We ran TASK on near-interfacial V_O in an amorphous HfO$_2$/Al$_2$O$_3$ bilayer, both layers amorphous (in the amorphous Al$_2$O$_3$, 1.9 Å away from interface 1) (remark: one site in one model; a metastable level in HSE06; a lower structure may be missing; the same calculation in HSE06 missed its lab check) and found that its thermodynamic transition level ε(+2/+1) relative to the valence band maximum of amorphous HfO$_2$ is 3.85 eV.